Simulation summary

We ran r²SCAN+U on triclinic NiGeO2 (P1, triclinic) and found that its mass density is 5.40 g/cm³.

In experiments on Sm2S3 (Pnma), the density is 5.87 g/cm³ (type A). When α-Sm2S3 (Pnma, orthorhombic) is calculated with r2SCAN (remark: 4f levels left out), the mass density is 5.75 g/cm³.